Calculated properties

When interstitial As in BN in F-43m (charge -1) is calculated with HSE06 hybrid DFT (remark: from a small supercell, whose images affect the defect strongly), the arsenic–boron distance for the 2 closest boron neighbors is 1.83 Å, the As–B bond-stretching stiffness for each of the 2 B atoms closest to As is 26.3 eV/Å², the interatomic distance r(As–B) to the 3rd closest B atom is 1.84 Å, the spring constant for stretching between arsenic and the 3rd closest boron atom is 24.0 eV/Å², the interatomic distance r(As–B) to the 4th closest B atom is 1.85 Å and the k_stretch(As–B) for the 4th nearest B is 23.7 eV/Å².